{"formula": "free pair of neutral helium and rhenium atoms", "case": "lowest electronic state found, relative to the separate atoms", "xc": "scalar-relativistic Hartree-Fock", "remark": "not checked against measurements; lacks spin-orbit coupling, which matters here", "interatomic potential at 2 Å [eV]": 1.167, "interatomic potential at 2.2 Å [eV]": 0.767, "interatomic potential at 2.4 Å [eV]": 0.501, "interatomic potential at 2.6 Å [eV]": 0.324, "interatomic potential at 2.8 Å [eV]": 0.208, "interatomic potential at 3 Å [eV]": 0.133}
{"formula": "free pair of neutral oxygen and platinum atoms", "case": "lowest electronic state found, relative to the separate atoms", "xc": "scalar-relativistic r2SCAN", "remark": "not checked against measurements", "interatomic potential at 0.5 Å [eV]": 937.0, "interatomic potential at 0.6 Å [eV]": 507.1, "interatomic potential at 0.7 Å [eV]": 280.1}
{"formula": "free pair of neutral arsenic and xenon atoms", "case": "lowest electronic state found, relative to the separate atoms", "xc": "scalar-relativistic MP2", "remark": "not checked against measurements", "interatomic potential at 1.4 Å [eV]": 47.32, "interatomic potential at 1.5 Å [eV]": 32.89, "interatomic potential at 1.6 Å [eV]": 22.86, "interatomic potential at 1.8 Å [eV]": 11.14, "interatomic potential at 2 Å [eV]": 5.659, "interatomic potential at 2.2 Å [eV]": 3.188}
{"formula": "an isolated pair of neutral Ti and Os atoms", "case": "lowest electronic state found, relative to the separate atoms", "xc": "scalar-relativistic ωB97M-V", "remark": "not checked against measurements; lacks spin-orbit coupling, which matters here", "interatomic potential at 1.6 Å [eV]": -0.300, "interatomic potential at 1.8 Å [eV]": -2.824}
{"formula": "free pair of neutral manganese and tellurium atoms", "case": "lowest electronic state found, relative to the separate atoms", "xc": "scalar-relativistic Hartree-Fock", "remark": "not checked against measurements", "interatomic potential at 2.2 Å [eV]": 0.345}
{"formula": "an isolated pair of neutral Ga and Sn atoms", "case": "lowest electronic state found, relative to the separate atoms", "xc": "scalar-relativistic Hartree-Fock", "remark": "not checked against measurements", "interatomic potential at 0.3 Å [eV]": 9498.6, "interatomic potential at 0.35 Å [eV]": 6374.2, "interatomic potential at 0.4 Å [eV]": 4489.9, "interatomic potential at 0.45 Å [eV]": 3197.2, "interatomic potential at 0.5 Å [eV]": 2273.7, "interatomic potential at 0.6 Å [eV]": 1237.5}
{"formula": "an isolated pair of neutral Si and Nb atoms", "case": "lowest electronic state found, relative to the separate atoms", "xc": "scalar-relativistic r2SCAN", "remark": "not checked against measurements", "interatomic potential at 0.5 Å [eV]": 1119.4, "interatomic potential at 0.6 Å [eV]": 629.5, "interatomic potential at 0.7 Å [eV]": 386.1, "interatomic potential at 0.8 Å [eV]": 250.7, "interatomic potential at 0.9 Å [eV]": 165.3, "interatomic potential at 1 Å [eV]": 107.2}